Simulation summary

tetragonal MgLa₂Y in #119 by HISS (remark: doubtful: the average over energy may be far from the value at the Fermi level itself, and can even change the other way) => electronic DOS in a window of about ±0.2 eV centered on the Fermi energy 1.266 states/eV per atom
orthorhombic LaIrRh in #74 by HISS => electronic DOS in a window of about ±0.2 eV centered on the Fermi energy 0.286 states/eV per atom
rhombohedral MgHfAs₂ in #166 by DFT-LDA => electronic DOS in a window of about ±0.2 eV centered on the Fermi energy 0.199 states/eV per atom, average Fermi velocity 5.945 10⁵ m/s
trigonal BaSi2 in P-3m1, -2.25% biaxial strain in the (11-20) plane, other dimensions held by GGA-PBEsol => electronic DOS in a window of about ±0.2 eV centered on the Fermi energy 0.385 states/eV per atom, average Fermi velocity 5.823 10⁵ m/s, Drude ħω_p (rms average over x, y and z) 4.300 eV, strain energy 10.93 meV atom⁻¹, half-trace of the in-plane stress tensor (compression negative) -3.358 GPa
orthorhombic PtPd₃ in #65 by optPBE-vdW => electronic DOS in a window of about ±0.2 eV centered on the Fermi energy 2.150 states/eV per atom, average Fermi velocity 2.500 10⁵ m/s
rhombohedral AGSe in #166, lattice fixed to that of AgInSe₂ by r²SCAN => electronic DOS in a window of about ±0.2 eV centered on the Fermi energy 0.223 states/eV per atom, average Fermi velocity 3.787 10⁵ m/s
cubic nickel monosilicide in #198, lattice fixed to that of NiGe by DFT-LDA (remark: doubtful: the average over energy may be far from the value at the Fermi level itself, and can even change the other way) => electronic DOS in a window of about ±0.2 eV centered on the Fermi energy 0.381 states/eV per atom
tetragonal ZrVSn in #129, lattice fixed to that of ZrTiSn by HSE => electronic DOS in a window of about ±0.2 eV centered on the Fermi energy 0.435 states/eV per atom
orthorhombic RuIn₂ in #70, at 3 GPa by r2SCAN+SOC => electronic DOS in a window of about ±0.2 eV centered on the Fermi energy 0.114 states/eV per atom
hexagonal TaAu₂ in #194, lattice fixed to that of TaRh₂ by r²SCAN => electronic DOS in a window of about ±0.2 eV centered on the Fermi energy 0.525 states/eV per atom
tetragonal Sc₂CrN₃ in #139 by rVV10 (remark: not the ground state) => electronic DOS in a window of about ±0.2 eV centered on the Fermi energy 0.247 states/eV per atom, spin polarisation in the vicinity of the Fermi level 64.85 %, maximum site-projected spin moment 2.547 μ_B
tetragonal WNi in #123 by r²SCAN => electronic DOS in a window of about ±0.2 eV centered on the Fermi energy 0.821 states/eV per atom, average Fermi velocity 4.270 10⁵ m/s
tetragonal W₃Ti in #123 by HSE => electronic DOS in a window of about ±0.2 eV centered on the Fermi energy 0.672 states/eV per atom, average Fermi velocity 6.740 10⁵ m/s
cubic V₃Re in #225 by LAK => electronic DOS in a window of about ±0.2 eV centered on the Fermi energy 1.046 states/eV per atom, average Fermi velocity 4.223 10⁵ m/s
MnCuF6 in R-3, on the lattice of MnAgF6 by r2SCAN+rVV10 => electronic DOS in a window of about ±0.2 eV centered on the Fermi energy 0.457 states/eV per atom, spin polarisation in the vicinity of the Fermi level -100 %, maximum site-projected spin moment 2.570 μ_B
monoclinic LiO₈ in #5, (001) in-plane biaxial strain of -0.8% by MS2 => electronic DOS in a window of about ±0.2 eV centered on the Fermi energy 0.276 states/eV per atom
cubic ScAgZn₂ in #225 by DFT-LDA => electronic DOS in a window of about ±0.2 eV centered on the Fermi energy 0.354 states/eV per atom, average Fermi velocity 5.981 10⁵ m/s
orthorhombic TaNb₂Mn in #71 by r2SCAN+rVV10 => electronic DOS in a window of about ±0.2 eV centered on the Fermi energy 0.567 states/eV per atom, average Fermi velocity 5.358 10⁵ m/s
tetragonal SrZn₂SiAs in #107 by DFT-LDA => electronic DOS in a window of about ±0.2 eV centered on the Fermi energy 0.354 states/eV per atom
orthorhombic CaGe in #63 by GGA-PBEsol => electronic DOS in a window of about ±0.2 eV centered on the Fermi energy 0.456 states/eV per atom, average Fermi velocity 4.168 10⁵ m/s
tetragonal Ti₂Mo₂Rh in #139 by GGA-PBEsol => electronic DOS in a window of about ±0.2 eV centered on the Fermi energy 0.471 states/eV per atom, G_VRH 97.68 GPa, Hill-averaged Young's modulus 255.0 GPa, C11 367.2 GPa, C12 157.6 GPa, C13 135.9 GPa
YNiB2 in Amm2, +2.25% uniaxial strain along [100], other dimensions held by DFT-LDA => electronic DOS in a window of about ±0.2 eV centered on the Fermi energy 0.638 states/eV per atom, average Fermi velocity 2.586 10⁵ m/s
tetragonal BaPtNiAs₂ in #119 by r2SCAN+rVV10 => electronic DOS in a window of about ±0.2 eV centered on the Fermi energy 0.748 states/eV per atom
trigonal Y₂Pt₃CuAl₂ in #156 by GGA-PBEsol => electronic DOS in a window of about ±0.2 eV centered on the Fermi energy 0.524 states/eV per atom, G_VRH 49.54 GPa, Hill-averaged Young's modulus 131.5 GPa, C11 208.1 GPa, C12 116.2 GPa, C13 83.49 GPa